DFT results

| Compound | Symmetry | Method | Atomic volume [Å³/atom] |
|---|---|---|---|
| CaAu5Ga2 | Immm | SevenNet-0 (machine-learned potential) | 20.2 |